Computed values

Compound & Space group & System & Theory & Remark & Result \\
\hline
Zr₂GeSiO₈ & Cmm2, No. 35 & using the Zr₂TiSiO₈ cell parameters & DFT-PBE & - & orientationally averaged effective hole mass (harmonic average) 2.215 mₑ \\
InGa₂P₃ & Imm2, No. 44 & - & DFT-PBE & - & orientationally averaged effective hole mass (harmonic average) 0.178 mₑ \\
Mg₂TiSiO₆ & R3, No. 146 & -2.4% axial strain in the [0001] direction & DFT-PBEsol & - & orientationally averaged effective hole mass (harmonic average) 1.443 mₑ; strain energy 4.772 meV per atom; uniaxial normal stress (compression negative) -6.374 GPa \\
Zr2O3S & Pmm2 & - & DFT-PBE & doubtful & orientationally averaged effective hole mass (harmonic average) 1.302 mₑ \\